- Ca2ZrSiO6 (space group P4/mmm), superlattice period 2 + 2: HSE06+BSE refractive index at 589 nm with excitons 2.108
- Gd4BiSbO4 (space group P4/mmm), superlattice period 1 + 1: r2SCAN formation energy -2.87 eV/atom
- CdAs2 (space group I4122): LDA volume 23.9 Å³/atom
- BaSrPb4 (space group P2/m), 1 + 1 superlattice: PBEsol formation energy -0.46 eV/atom
- ordered GeAs0.5P0.5 (space group Aem2), superlattice period 2 + 2: PET-OMat-S (machine-learned potential) volume 19.7 Å³/atom
- L12 TiAl3 (space group Pm-3m): r2SCAN volume 15.5 Å³/atom
- TaS2, sheet, two layers, turned 180°, S over Ta: r2SCAN calculated band gap 0.00 eV
- RuCoCuGa (space group P4mm): HSE06 (remark: doubtful) volume 13.0 Å³/atom
- ZnHg2SSe2 (space group Cmc21): r2SCAN lattice constant a 12.60 Å, lattice constant b 7.239 Å, lattice constant c 6.807 Å, density 7.024 g/cm³, mean distance to the nearest neighbour 2.458 Å, mean distance from S to its 4 nearest neighbours 2.462 Å
- InB2 (space group P6/mmm): PET-OMAD-S (machine-learned potential) (remark: doubtful: it relaxed to a cell whose proportions differ from the given one's by over 8%) elastic constant C11 303.5 GPa, elastic constant C12 116.6 GPa, elastic constant C13 79.74 GPa, elastic constant C33 135.1 GPa, elastic constant C44 -9.89 GPa
- CuNiAlB2 (space group Cmmm), superlattice period 2 + 2: r2SCAN volume 9.9 Å³/atom
- Ti4MnCr (space group Cmmm), superlattice period 1 + 1: r2SCAN density 5.565 g/cm³, mean distance to the nearest neighbour 2.551 Å, lattice constant a 4.272 Å, lattice constant b 9.567 Å, lattice constant c 4.357 Å, mean distance from Cr to its 8 nearest neighbours 2.569 Å
- MnCoFe2Al8 (space group P4/mmm), superlattice period 1 + 1: r2SCAN (remark: doubtful) bulk modulus 90 GPa
- MnCoGe (space group P63/mmc): PBEsol+DMFT largest lasting moment of a d shell in the paramagnet 2.752 μB, largest instantaneous moment of a d shell 3.095 μB
- NiTe, sheet: LDA density of states within about 0.2 eV of the Fermi level 0.910 states/eV per atom
- LaRu2AsSi (space group I4mm): vdW-DF3-opt1 (remark: doubtful: it includes the strain energy of another functional's geometry) formation energy -0.85 eV/atom
- CoCuAuNi2 (space group Pmn21), superlattice period 2 + 2: r2SCAN (remark: doubtful) volume 12.3 Å³/atom
- La2Au8InAg (space group P-4m2), 1 + 1 superlattice: PET-OMat-S (machine-learned potential) shear modulus (Hill average) 21.76 GPa, Young's modulus (Hill average) 60.85 GPa, Poisson's ratio (Hill average) 0.398, longitudinal speed of sound in a polycrystal 3.083 km/s, transverse speed of sound in a polycrystal 1.269 km/s, elastic Debye temperature 154.3 K
- ZrVTe4 (space group P-3m1), superlattice period 2 + 2: rev-vdW-DF2 formation energy -0.58 eV/atom
- ordered ScHf0.5Zr0.5N2 (space group P4/mmm), superlattice period 1 + 1: HSE06 (remark: doubtful: it includes the strain energy of another functional's geometry) formation energy -2.07 eV/atom
- WRh2Cu (space group I4/mmm): r2SCAN lattice constant a 3.891 Å, lattice constant c 7.237 Å, density 13.74 g/cm³, mean distance to the nearest neighbour 2.657 Å, mean distance from Cu to its 12 nearest neighbours 2.688 Å
- Hf2Zr2FeCoNi2 (space group Amm2), superlattice period 1 + 1: HISS calculated band gap 0.00 eV
- Rh5Pb (space group Cmmm): r2SCAN density 13.17 g/cm³, mean distance to the nearest neighbour 2.695 Å, lattice constant a 3.913 Å, lattice constant b 11.84 Å, lattice constant c 3.928 Å, mean distance from Pb to its 12 nearest neighbours 2.818 Å
- V3Cr3Au2 (space group R32), superlattice period 1 + 1: PBEsol (remark: doubtful) density 10.97 g/cm³, mean distance to the nearest neighbour 2.434 Å, lattice constant a 6.709 Å, mean distance from V to its 14 nearest neighbours 2.759 Å, mean distance from Cr to its 14 nearest neighbours 2.749 Å
- In2Ga2PN2Sb (space group P-4), superlattice period 2 + 2: MACE-MPA-0 (machine-learned potential) bulk modulus 71 GPa
- SrSe2Te (space group P-421m): PBEsol volume 26.2 Å³/atom
- ordered PbHf0.5Zr0.5O3 (space group Amm2), superlattice period 1 + 1: PBEsol formation energy -2.55 eV/atom
- B2 VRu: LDA (remark: doubtful: it includes the strain energy of another functional's geometry) formation energy -0.19 eV/atom
- CaCoSi (space group P4/nmm): PBEsol formation energy -0.58 eV/atom
- TiPtSi (space group Pnma): r2SCAN formation energy -1.08 eV/atom
- Mg4Co2Zn3Cd3 (space group R-3m), 1 + 1 superlattice: HSE06 (remark: doubtful: it includes the strain energy of another functional's geometry) formation energy -0.04 eV/atom
- ScHBr2 (space group P63/mmc): MS0 hole mass (harmonic mean over directions) 1.570 m_e